Simulation summary

Task: estimate the r2SCAN+rVV10 result for Na2N2O3 (P-1).
Answer: net magnetic moment μ 0.00 μB per atom

Task: estimate the r2SCAN's bands fitted to HSE06's (with spin-orbit coupling) result for kesterite Ag2ZnGeSe4 (temperature: 600, bands: hse06, carriers: electrons, doping: 19).
Answer: E_g used (HSE06+SOC) 1.22 eV